r2SCAN meta-GGA run on Mg4ZnO5 (Immm), at 8 GPa finished: longest Mg–X distance (X = first-shell neighbor) = 2.078 Å, volumetric strain = -4.109 %
r2SCAN meta-GGA run on monoclinic Mg5CaSe6 (C2/m), P = 8 GPa finished: longest Mg–X distance (X = first-shell neighbor) = 2.701 Å, volumetric strain = -9.788 %